Calculated properties

Calculations on the reaction [C4H9S]* + MoCl5 → Cl* + [C4H9S]MoCl4 at a full inhibitor layer of butanethiol (bound by BuSH → C4H9S* + ½ H2; 5.6 per nm²), less one molecule per cell, on TiN (100), bare (10 Pa gas pressure, 1.78 nm² cell) with transition-state theory on r²SCAN+rVV10 (remark: not checked against measurements; from a constrained structure, not a true saddle; the reference layer relaxed to a lower form; the top may be a constrained point on the way into the layer; with estimated vibrations) yield a base-10 logarithm of the reactive sticking coefficient, 400 °C of -1.7.